Simulation summary

Formula & Space group & Case & Theory & ω_harm (64-site cell, 1 k-point) [cm^-1] \\
\hline
diamond cubic Si & Fd-3m & N on Si's site next to interstitial O, charge 0, C1 symmetry, local vibrational mode: the 2nd highest of 4 & RPBE at r²SCAN's lattice & 729 \\